Compound; Space group; Case; Theory; Remark; Result
GeBiSbTe4; R3m; neutral Te-on-Sb antisite, 28-atom cell, from the pure elements; PET-OMAD-S (machine-learned potential); doubtful: it includes the strain energy of another functional's geometry; formation enthalpy 0.67 eV
Al3InP2Sb2 (010) surface; #8; 10.6 Å film; PET-OMat-S+D3(BJ) (machine-learned potential); -; surface energy γ 0.79 J/m2
HfTiSi2; #26; neutral titanium self-interstitial, 32-atom cell, from the pure elements; PBE; doubtful: it includes the strain energy of another functional's geometry; formation enthalpy 5.26 eV
In2GaN3; Pm; -; vdW-DF-C09; -; calculated E_gap (HOMO-LUMO) 0.024 eV
L12 ScIn3 (111) surface; -; 10.3 Å film; PBE; -; work function φ 4.05 eV
Mg2ZnCd3O6; Cm; -; PBEsol; -; compression modulus 112 GPa
W5Ge2Si8; #107; -; PET-MAD-S 1.6 (machine-learned potential); -; compression modulus 195 GPa
Ba2ZrNbO6; #225; -; PBE; doubtful; density of states within about 0.4 eV of the Fermi energy 0.213 states/eV per atom
NbVO5; #31; -; SevenNet-l3i5 (machine-learned potential); without LO-TO splitting; highest Γ-point phonon frequency 946 cm^-1
KSbS2 (001) surface; #15; 5.8 Å film; LDA; -; IP 4.98 eV
Al2BAs3; P3m1; (11-20) surface, 7.7 Å film; PBE; -; conduction band minimum below the vacuum level 4.32 eV
MoP; P-6m2; (11-20) surface, 8.0 Å film; WC; -; density of states within about 0.2 eV of the Fermi energy 0.887 states/eV per atom
Th5Bi3; P63/mcm; -; PET-OMat-S (machine-learned potential); doubtful: the cell is unstable against strain in DFT; compression modulus 72 GPa
Y2Sc2InN5; #139; carbon at the nitrogen position (next to 1 In, 4 Sc and 1 Y), 20% C; PBE; doubtful: the moment doesn't fit the electron count, so bands are partly filled on this k-mesh; "net spin magnetisation per cell 0.737 μ_B; maximum site-projected spin moment 0.195 μ_B"
InGaAlAs3 (11-20) surface; #156; 4.2 Å film; HSE06@PBE; -; calculated E_g^dir 2.389 eV
Sr5CdO6; #47; neutral strontium monovacancy (site 1 of 3), 24-atom cell; PBE; -; "net spin magnetisation per cell 1.999 μ_B; maximum site-projected spin moment 0.282 μ_B"